First-principles data

| Formula | System | Method | Hirshfeld spin population on the 2,2,2-trifluoroethoxo ligand |
|---|---|---|---|
| gaseous GeCl3(OCH2CF3)⁺ | doublet, cation of: trichloro(2,2,2-trifluoroethoxy)germane | ωB97X-D3(BJ) | 0.97 |